Simulation summary

- Li2CrO3 in C2/c, No. 15, double counting: following, kelvin: 600: PBEsol+DMFT at 600 K magnetic-ion share of the DOS at whichever edge of that gap has the smaller share 68 %